PET-OMat-S (machine-learned potential) predicts that rhombohedral CoTi2Al (R3m) has an elastic constant C11 of 168.2 GPa, an elastic constant C12 of 71.77 GPa, an elastic constant C13 of 74.01 GPa, an elastic constant C33 of 215.7 GPa and an elastic constant C44 of 38.12 GPa.
MACE-MPA-0 (machine-learned potential) gives BaCaTi2O6 (P4mm) an elastic constant C11 of 263.2 GPa, an elastic constant C12 of 124.4 GPa, an elastic constant C13 of 79.16 GPa, an elastic constant C33 of 52.21 GPa and an elastic constant C44 of -253.5 GPa.
DFT-PBEsol gives β-titanium (remark: doubtful: the cell is unstable against strain in DFT) an elastic constant C11 of 102.9 GPa, an elastic constant C12 of 121.5 GPa and an elastic constant C44 of 40.70 GPa.
SevenNet-0 (machine-learned potential) predicts that cubic LuCdSn (F-43m) has an elastic constant C11 of 47.93 GPa, an elastic constant C12 of 54.79 GPa and an elastic constant C44 of 2.01 GPa.
PET-OMAD-S (machine-learned potential) gives cubic Ti4GeC3 (P-43m) an elastic constant C11 of 163.8 GPa, an elastic constant C12 of 114.9 GPa and an elastic constant C44 of -44.41 GPa.
PET-OMAD-S (machine-learned potential) predicts that cubic PtTaRu2 (Fm-3m) (lattice fixed to that of TiTaRu2) has an elastic constant C11 of 213.1 GPa, an elastic constant C12 of 311.5 GPa and an elastic constant C44 of 131.4 GPa.
AM05 predicts that MgCdO2 (P3m1) (on the lattice of MgZnO2) has an elastic constant C11 of 200.2 GPa, an elastic constant C12 of 204.8 GPa, an elastic constant C13 of 209.3 GPa, an elastic constant C33 of 192.8 GPa and an elastic constant C44 of 9.74 GPa.
PET-MAD-S 1.6 (machine-learned potential) gives trigonal InBAl4N6 (P3m1) an elastic constant C11 of 184.0 GPa, an elastic constant C12 of 262.9 GPa, an elastic constant C13 of 110.3 GPa, an elastic constant C33 of 426.0 GPa and an elastic constant C44 of 79.03 GPa.